Simulation summary

r²SCAN run on Yb₃GaC in Pm3̄m, No. 221 finished: Yb magnetic moment = 0.43 μB, Ga magnetic moment = 0.30 μB, C magnetic moment = 0.20 μB
r2SCAN+U run on Ag2VF6 in P21/c finished: V magnetic moment = 0.78 μB
r2SCAN+U run on NiPt₁₂O₁₆ in P1̄, No. 2 finished: Ni magnetic moment = 1.68 μB
r²SCAN run on CeBe₁₃ in Fm3̄c, No. 226 finished: Ce magnetic moment = 0.69 μB
r²SCAN run on Fe₂Co₂Ni₅ in C2/m, No. 12 finished: Fe magnetic moment = 3.05 μB, Co magnetic moment = 1.94 μB
r²SCAN run on Rb₅Np₂F₁₂ in C2/m, No. 12 finished: Np magnetic moment = 3.03 μB
r2SCAN+rVV10 run on C₉H₁₄EuN₃O₁₀S₃ in P1̄, No. 2 finished: Eu magnetic moment = 6.00 μB
r²SCAN run on Ti₂CrNiIr₂Ga₂ in P4̄m2, No. 115 finished: Ti magnetic moment = -0.28 μB, Cr magnetic moment = 2.32 μB, Ni magnetic moment = -0.60 μB, Ga magnetic moment = -0.04 μB
r²SCAN run on CaLaNi₁₀ in Pmmm, No. 47 finished: Ca magnetic moment = -0.05 μB, La magnetic moment = -0.09 μB
r²SCAN run on Cs₂KCmF₆ in P1̄, No. 2 finished: magnetic moment per Cm site = 6.35 μB
r²SCAN run on NiRhCu in P2₁/m, No. 11 finished: Ni magnetic moment = 0.85 μB, Rh magnetic moment = 0.54 μB, Cu magnetic moment = 0.04 μB
r2SCAN+rVV10 run on Cs₂RhBr₂Cl₄ in I4/mmm, No. 139 finished: Rh magnetic moment = 0.53 μB, Br magnetic moment = 0.09 μB, Cl magnetic moment = 0.03 μB
r²SCAN run on Zr2FeIr in Fm-3m finished: Zr magnetic moment = -0.28 μB, Fe magnetic moment = 1.98 μB, Ir magnetic moment = 0.20 μB
r²SCAN run on Zr₃CuZn₃ in Imm2, No. 44 finished: Cu magnetic moment = 0.05 μB
r2SCAN+rVV10 run on MnCr₃Se₈ in R3̄m, No. 166 finished: Mn magnetic moment = 3.23 μB, Cr magnetic moment = 2.69 μB
r²SCAN run on MnNiPdAl in F4̄3m, No. 216 finished: Mn magnetic moment = 3.87 μB, Ni magnetic moment = 0.51 μB, Pd magnetic moment = 0.21 μB, Al magnetic moment = -0.04 μB